DFT results

CuAlSn (space group F-43m) by GGA-PBEsol => ΔH_f -0.1 eV atom⁻¹
ordered ZnS0.8Te0.2 (space group I-4m2) by PBE0-1/3 => theoretical bandgap energy 3.2 eV
Cu2CdSiS2Te2 (space group C2), +2% uniaxial strain along [001] by HSE06 => theoretical direct band gap 1.604 eV, E_strain 1.399 meV per atom, stress along the uniaxial loading direction (positive for tension) 0.970 GPa
MoPdNi2Ge2 (space group P4mm), -1.5% uniaxial strain along [001], other dimensions held by SevenNet-l3i5 (machine-learned potential) => lowest ω_opt(Γ) (< 0 if imaginary) 82.62 cm-1